OH-terminated amorphous SiO2 (4.1 OH nm⁻²), band of the O-H stretch of weakly hydrogen-bonded OH bonded to Si (one mode per cell) at the reacting site before the step O-H* + O-Ru(EtCp)* → (O)2Ru* + EtCpH (earlier: Ru(EtCp)(dmpd) binds at O-H and loses dmpd as Hdmpd; dmpd = 2,4-dimethylpentadienyl), A_cell = 1.5 nm² by rev-vdW-DF2 (remark: such values missed their lab check in r2SCAN+rVV10; one small patch, and a learned potential made the glass) -> harmonic normal-mode frequency 3612 cm⁻¹